DFT results

wurtzite GaN doped with 20.8% B on the cation sites, fully relaxed Ga38B10N48 supercell, one special quasi-random structure
functional: HSE
remark: this method missed its lab check
theoretical electronic band gap (counting any defect levels): 3.43 eV

rock-salt burnt lime
functional: G0W0@PBEsol on r²SCAN+rVV10 geometries
remark: not checked against measurements
theoretical electronic band gap: 6.41 eV
expt.: band gap 7.0 eV

Gd,Ge-codoped t-Hf0.5Zr0.5O2 (P42/nmc) with 6.25% Gd and 3.12% Ge on the cation sublattice and 1.56% of O sites vacant for charge compensation, fully relaxed Zr15Hf14Gd2GeO63 supercell, one special quasi-random structure
functional: LDA
remark: not checked against measurements; 4f levels left out
theoretical electronic band gap (counting any defect levels): 4.13 eV

polar orthorhombic ZrO2 (space group Pca2_1) with 3.12% of the cations replaced by Ca and 3.12% by Mo, stress-free, single Zr30CaMoO64 special quasirandom structure, lowest-barrier path found without constraints for polarization reversal in 32 formula units
functional: HSE06 on r²SCAN+rVV10 geometries
theoretical electronic band gap (at the transition state): 3.57 eV

tetragonal (P42/nmc) ZrO2 with Y on 6.25% of the cation sites and compensating vacancies on 1.56% of the O sites, stress-free, one quasi-random Zr30Y2O63 cell
functional: GGA-PBEsol
remark: not checked against measurements
theoretical electronic band gap (counting any defect levels): 3.95 eV

Ba-alloyed SrTiO3 perovskite with 4 Ba on the Sr sublattice per 8 formula units, one quasi-random cell, (001) film at -3% biaxial strain, space group P42mc
functional: r²SCAN+rVV10
remark: not checked against measurements; for one orientation of the dopants
theoretical electronic band gap: 2.34 eV

wurtzite GaN doped with 33.3% In on the cation sites, (0001) film, biaxial strain ε = +1%, one quasi-random cation arrangement in a Ga32In16N48 cell
functional: HSE06 on r²SCAN+rVV10 geometries
remark: this method missed its lab check
theoretical electronic band gap (counting any defect levels): 2.07 eV

rock-salt AlN with 12.5% of the cations replaced by Be and 4.17% of the N atoms removed for charge neutrality, fully relaxed Al42Be6N46 supercell, one special quasi-random structure
functional: HSE06 on r²SCAN+rVV10 geometries
remark: this method missed its lab check
theoretical electronic band gap (counting any defect levels): 2.58 eV

a bilayer of GaSe-type Ga2SSe (Se-Ga-Ga-S from the bottom) on H-MoTe2 in AbA CaaC stacking, sites lettered from the bottom, anions in capitals, strained to a common lattice
functional: HSE06 on r²SCAN+rVV10 geometries
remark: not checked against measurements
theoretical electronic band gap: 1.33 eV

Hf0.5Zr0.5O2:C (Pca2₁, C on 3.12% of cation sites), mechanically free, single SQS configuration Zr16Hf15CO64, uniform polarization flip, spacer layers turn polar and polar layers turn into spacers
functional: HSE06 on r²SCAN+rVV10 geometries
theoretical electronic band gap (at the transition state): 5.57 eV

Ca and Ti co-doped wurtzite GaN (12.5% and 12.5% of cation sites, respectively), stress-free, single Ga36Ca6Ti6N48 special quasirandom structure, lowest-barrier path found without constraints for polarization reversal in 48 formula units
functional: HSE06 on r²SCAN+rVV10 geometries
theoretical electronic band gap (at the transition state): 2.74 eV

dual cation-doped m-ZrO2 (P21/c) with Y on 6.25% and Ti on 3.12% of cation sites and charge-compensating vacancies on 1.56% of O sites, fully relaxed Zr29Y2TiO63 supercell, one special quasi-random structure
functional: r²SCAN+rVV10
remark: not checked against measurements
theoretical electronic band gap (counting any defect levels): 3.14 eV

h-BN-like Al0.67Sc0.33N with 16.7% La substitution on the cation sublattice, layers constrained to be planar, Al24Sc16La8N48 SQS supercell, one configuration, coherent with wurtzite (0001) at +1% biaxial strain
functional: r²SCAN
remark: the same calculation in HSE06 missed its lab check
theoretical electronic band gap (counting any defect levels): 1.56 eV

Hf0.5Zr0.5O2:Ce (Pca2₁, Ce on 6.25% of cation sites), Hf15Zr15Ce2O64 SQS (one configuration), (111) film strained biaxially by +3%, collective polarization reversal with role reversal of polar and spacer layers
functional: HSE06 on r²SCAN+rVV10 geometries
theoretical electronic band gap (at the transition state): 4.08 eV

polar orthorhombic (Pca21) Hf0.5Zr0.5O2 with Al on 6.25% of the cation sites and compensating vacancies on 1.56% of the O sites, (111) film at -1% biaxial strain, one quasi-random Hf15Zr15Al2O63 cell
functional: LDA
remark: not checked against measurements
theoretical electronic band gap (counting any defect levels): 3.67 eV

wurtzite AlN doped with 25% Cr on the cation sites, fully relaxed Al36Cr12N48 supercell, one special quasi-random structure
functional: HSE06 on r²SCAN+rVV10 geometries
remark: this method missed its lab check; a structure has almost no gap, so the k-mesh may be too coarse
theoretical electronic band gap (counting any defect levels): 1.00 eV